First-principles data

Crystal & Symmetry & System & Theory & Remark & Computed band gap at the surface [eV] \\
\hline
BiTa3O9(10-1) slab & P2_1/m & Bi termination above 2 O & r2SCAN meta-GGA & - & 3.25 \\
CuBe2GaSe4(001) slab & I-42m & half a plane of Be termination above 2 Se & r2SCAN meta-GGA & - & 2.00 \\
CaPdP2O7(001) slab & Imma & half a plane of Pd termination above 2 O & r2SCAN meta-GGA & - & 0.00 \\
Gd2MoO6 & C2/c & (100) surface, ending in O over O and Gd & r2SCAN meta-GGA & - & 2.42 \\
Sr3GaN3(0001) slab & P6_3/m & Sr3GaN3 termination above Sr3GaN3 & r2SCAN meta-GGA & - & 0.89 \\
BaCuP2O7 & P-1 & (01-1) surface, ending in O over O, Ba and CuPO2 & r2SCAN meta-GGA & - & 1.26 \\
Li3AuS2 & Ibam & (011) surface, ending in half a plane of Li over S & r2SCAN meta-GGA & - & 2.39 \\
LaMnSbO6 & P312 & (0001) surface, ending in half a plane of La over 3 O & r²SCAN+U & - & 2.32 \\
AgHfO(PO4) & C2/c & (110)-oriented surface, Ag (out of AgP) termination above O, P (out of AgP) and O & r2SCAN meta-GGA & - & 3.24 \\
C6H6CuN8O4 & P21/c & (10-2) surface, ending in half a plane of H over half a plane of H and CH & r²SCAN+rVV10 & - & 1.90 \\
BYNO(110) slab & Fm-3m & 2 O termination above Ba2YNbO2 & r2SCAN meta-GGA & - & 2.96 \\
Mg2GeS4 & Pnma & (100) surface, ending in Mg over 2 S & r2SCAN meta-GGA & - & 2.39 \\
iron(III) vanadate(010) slab & Cmcm & half a plane of Fe termination above 2 O & r²SCAN+U & - & 2.42 \\
LaPdSbO6(10-10) slab & P-31c & half a plane of La2O4 termination above PdSb & r2SCAN meta-GGA & - & 0.98 \\
CdSb2(110) slab & I4_122 & half a plane of Cd termination above 2 Sb & r²SCAN+rVV10 & - & 0.18 \\
Ba2GeSb4S10(101) slab & P4_2/mbc & S termination above half a plane of Ba, half a plane of S, half a plane of Ba, SbS, Sb and SbS & r²SCAN+rVV10 & - & 1.41 \\
AgInGa4Te8(100) slab & C2 & Te (out of GaTe2) termination above GaTe (out of GaTe2) and Te & r²SCAN+rVV10 & - & 0.57 \\
sperrylite (platinum diarsenide) & - & (111)-oriented surface, 3 As termination above As & r2SCAN meta-GGA & - & 0.00 \\
Sr5CaSe6(10-1) slab & C2/m & Sr5CaSe6 termination above Sr5CaSe6 & r²SCAN+rVV10 & - & 2.56 \\
PdSiS3(001) slab & C2/m & S termination above Si & r²SCAN+rVV10 & - & 1.33 \\
Bi2InS4Cl(10-1) slab & C2/m & S termination above S and Bi & r²SCAN+rVV10 & - & 1.93 \\
Sr2LaTa3O11(001) slab & Immm & Sr termination above 2 O & r2SCAN meta-GGA & - & 3.44 \\
Cr2P5O16 & P2/c & (001) surface, ending in O over O and P & r2SCAN meta-GGA & - & 0.00 \\
Ruddlesden-Popper K3Zn2F7(001) slab & - & F termination above K & r2SCAN meta-GGA & - & 4.93 \\
Ba6Si2O(001) slab & P2_1/c & half a plane of O termination above 2 Ba & r2SCAN meta-GGA & - & 0.00 \\
SrCu2S2(210) slab & Pnma & S termination above S and Sr & r2SCAN meta-GGA & - & 1.19 \\
wurtzite beryllium telluride(11-20) slab & - & BeTe termination above BeTe & r2SCAN meta-GGA & - & 2.42 \\
grattarolaite (Fe3O3(PO4)) & R3m & (11-20) surface, ending in half a plane of FeO over half a plane of FeO and O & r²SCAN+U & - & 1.99 \\
zircon erbium orthovanadate(100) slab & - & O termination above ErVO2 & r2SCAN meta-GGA & 4f levels left out & 2.94 \\
cubic SrTiO3 & Pm-3m & (110) surface, ending in half a plane of O over SrTiO & r2SCAN meta-GGA & - & 2.26 \\
BaZn2F6(10-10) slab & P-31m & 2 F termination above Zn & r2SCAN meta-GGA & - & 5.37 \\
GdNbO4 & I41/a & (112) surface, ending in O over 2 O & r2SCAN meta-GGA & - & 4.10 \\